{"compound": "CuO", "space_group": "I4/m", "system": "aluminum dopant on a copper site, substituted fraction x = 1/16", "method": "GGA-PBEsol", "substitution energy [eV]": -4.89}
{"compound": "BaCu2O4", "space_group": "I41/a", "method": "r²SCAN", "lattice constant a [Å]": 6.271, "lattice constant c [Å]": 9.491}
{"compound": "BaMnAs2O8", "space_group": "C2/m", "system": "(110) surface, 8.9 Å film", "method": "PBEsol+U", "remark": "not the ground state; doubtful: it includes the strain energy of another functional's geometry", "surface energy [J/m²]": 0.89}
{"compound": "WInTl₂O₃F₃", "space_group": "R3", "method": "r²SCAN", "remark": "doubtful: the cell and its end members may not have kept one structure", "energy of mixing from Tl3WO3F3 and In3WO3F3 in the R3 structure [meV/atom]": -1.264}
{"compound": "InTe", "space_group": "Fm-3m", "system": "Zn substituting for In, 1 in 16", "method": "r²SCAN", "lattice constant a [Å]": 6.200, "mean distance from the doped site to its 6 nearest neighbours [Å]": 2.986, "change in volume per atom [%]": -1.335}
{"compound": "CaSr₂Ba₃", "space_group": "Cmmm", "system": "neutral oxygen in an interstitial position, 24-atom supercell", "method": "rMS-RPBEl", "density of states within about 0.4 eV of the Fermi level [states/eV per atom]": 1.399}
{"compound": "Al₃FeZr₂", "space_group": "R3̄m", "system": "hafnium dopant on a zirconium site, substituted fraction x = 1/8", "method": "BEEF-vdW", "remark": "doubtful: it includes the strain energy of another functional's geometry", "substitution energy [eV]": 0.13}
{"compound": "TlLiKSb", "space_group": "R3m", "system": "(112̄0) surface, 7.1 Å thin film", "method": "N12", "remark": "doubtful: it includes the strain energy of another functional's geometry", "surface energy [J/m²]": 0.30}
{"compound": "IrNbMg₂", "space_group": "F4̄3m", "method": "GGA-PBEsol", "bulk modulus [GPa]": 145}
{"compound": "AgBSe₂", "space_group": "I4̄2d", "method": "r2SCAN+D3(BJ)-ATM", "remark": "doubtful", "hole mass (harmonic mean over directions) [m_e]": 0.380}
{"compound": "Cu₃MnSr₂As₄", "space_group": "P4̄m2", "system": "gold dopant on a copper site (5-fold site), doped with 16.7% gold", "method": "AM05", "remark": "not the ground state", "density of states within about 0.4 eV of the Fermi level [states/eV per atom]": 0.357, "spin polarisation near the Fermi level [%]": -19.70, "net spin moment of the cell [μB]": 9.094, "largest spin moment on one atom [μB]": 3.799}
{"compound": "α-Mg₂C₃", "method": "HSE", "energy of formation [eV per atom]": 0.12, "measured": "formation enthalpy 79.5 kJ/mol (298 K)"}
{"compound": "Al₂Ag₃NaB₂S₈", "space_group": "C2", "method": "HSE", "calculated band gap [eV]": 3.35}
{"compound": "pyrochlore Sn₂La₂O₇", "system": "yttrium dopant on a lanthanum site, substituted fraction x = 1/8", "method": "GGA-PBEsol", "substitution energy [eV]": -0.15}
{"compound": "Mo₃Zn₂O₈", "space_group": "P6₃mc", "system": "arsenic dopant on an oxygen site (next to 2 Mo and 1 Zn), substituted fraction x = 1/16", "method": "GGA-PBEsol", "remark": "doubtful: the reference from which the result counts may be unsound", "substitution energy [eV]": 5.36}
{"compound": "Zn₄Cu₁₁CdAu₁₆", "space_group": "C2/m", "method": "GGA-PBEsol", "remark": "doubtful", "density of states within about 0.4 eV of the Fermi level [states/eV per atom]": 0.303}
{"compound": "AlCuTi", "space_group": "Imma", "system": "indium dopant on an aluminum site, substituted fraction x = 1/12", "method": "r2SCAN+D3(BJ)", "remark": "doubtful: it includes the strain energy of another functional's geometry", "substitution energy [eV]": 1.07}
{"compound": "Co₂TiAs₂", "space_group": "P3̄m1", "method": "GGA-PBEsol", "calculated band gap [eV]": 0.00}
{"compound": "LiO3", "space_group": "Imm2", "system": "(100) surface, 5.4 Å film", "method": "MS1", "electron affinity [eV]": 4.79}
{"compound": "CuRb₂Cs₃Sb₂", "space_group": "R3̄m", "system": "(112̄0) surface, 12.5 Å thin film", "method": "GGA-PBEsol", "surface energy [J/m²]": 0.26}
{"compound": "ZnAl2Se4", "space_group": "I41/amd", "system": "Te substituting for Se, 1 in 32", "method": "r²SCAN", "remark": "doubtful: it includes the strain energy of another functional's geometry", "substitution energy [eV]": 1.06}
{"compound": "WTaS₄", "space_group": "P6̄m2", "system": "neutral vacant tungsten site, 24-atom host supercell, chemical potentials taken from the elemental phases", "method": "LAK", "remark": "doubtful: it includes the strain energy of another functional's geometry", "defect formation energy [eV]": 6.09}
{"compound": "CdCN₂", "space_group": "R3̄m", "system": "zinc dopant on a cadmium site, substituted fraction x = 1/8", "method": "HSE", "substitution energy [eV]": -0.18}
{"compound": "Cu₄MgP₂", "space_group": "C2/m", "method": "LDA", "calculated band gap [eV]": 0.00}
{"compound": "Cd₇MgS₄Se₄", "space_group": "P1", "system": "neutral cadmium interstitial, 32-atom supercell", "method": "HSE", "calculated widest gap near the Fermi level [eV]": 1.210, "calculated gap between filled and empty levels [eV]": 0.122}
{"compound": "GaGeSb", "space_group": "P-3m1", "system": "As substituting for Ge, 1 in 8", "method": "vdW-DF2", "substitution energy [eV]": 0.18}
{"compound": "Cu₃Au₂Pt₂", "space_group": "P1̄", "system": "neutral platinum-on-gold antisite defect, 28-atom host supercell, chemical potentials taken from the elemental phases", "method": "GGA-PBEsol", "defect formation energy [eV]": -0.14}
{"compound": "La₂OSe₂", "space_group": "Cmcm", "method": "SevenNet-l3i5+D3(BJ) (machine-learned potential)", "energy of formation [eV per atom]": -2.49}
{"compound": "thenardite-type Cd₂SiO₄", "system": "(001) surface, 14.8 Å thin film", "method": "GGA-PBEsol", "ionization potential [eV]": 6.82}
{"compound": "CuBaSeF", "space_group": "P4/nmm", "system": "(100) surface, 4.2 Å thin film", "method": "LDA", "remark": "doubtful: it includes the strain energy of another functional's geometry", "surface energy [J/m²]": 0.71}
{"compound": "HgAt₂", "space_group": "P4₂/nmc", "system": "lithium dopant on a mercury site, substituted fraction x = 1/8", "method": "HSE06+D3(BJ)", "remark": "doubtful: it includes the strain energy of another functional's geometry", "substitution energy [eV]": -0.64}
{"compound": "Mg₃Sr₄", "space_group": "Cmmm", "system": "cadmium dopant on a magnesium site, substituted fraction x = 1/12", "method": "r2SCAN-L", "density of states within about 0.4 eV of the Fermi level [states/eV per atom]": 1.080}